When ScGaTeO6 [P-31c] is calculated with hybrid DFT (HSE06), the theoretical band gap is 5.26 eV.
We ran DFT (r2SCAN) on matlockite-type GdOCl and found that its gap slope with pressure is 2.2 meV/GPa, its theoretical gap slope with log volume is -0.17 eV, its theoretical least direct gap slope with log volume is -0.17 eV, its log moment slope with log volume is 0.00 and its hydrostatic bulk modulus is 76.5 GPa.